Calculated properties

formula & symmetry & method & result \\
\hline
MgNiGe & Pnma & r²SCAN & number of 3d electrons per nickel atom in filled states 9.0; occupied Ni 3d band center relative to the Fermi level -2.26 eV; number of 4s electrons per germanium atom in filled states 1.6; occupied Ge 4s band center relative to the Fermi level -9.35 eV; number of 4p electrons per germanium atom in filled states 3.7; occupied Ge 4p band center relative to the Fermi level -3.68 eV \\
La$_8$RhIrPt$_2$ & P2/m & r²SCAN & number of 5d electrons per lanthanum atom in filled states 2.1; occupied La 5d band center relative to the Fermi level -1.93 eV; number of 4f electrons per lanthanum atom in filled states 0.2; occupied La 4f band center relative to the Fermi level -2.35 eV; number of 4d electrons per rhodium atom in filled states 8.3; occupied Rh 4d band center relative to the Fermi level -2.87 eV \\